Calculated properties

[PET-OMat-S (machine-learned potential)] rhodium pernitride (space group Pnnm, #58), +1.6% uniaxial strain along [010], other dimensions held: energy difference ΔE with respect to the unstrained lattice = 4.340 meV per atom, uniaxial stress σ (positive in tension) = 8.893 GPa